[optB88-vdW//rev-vdW-DF2] (CH3)2NNH2* dissociation into CH3N(CH2)NH2* + H* on the Rh(111) surface at an acac coverage of 1.9 nm⁻², 1.57 nm² cell, acac: acetylacetonate (remark: the same calculation in rev-vdW-DF2 missed its lab check on clean surfaces' barriers; the barrier may be too high, as the path starts above the reactants' lowest state; any barrier to entering the layer is left out): apparent activation barrier, referenced to the gas-phase reactant = -0.95 eV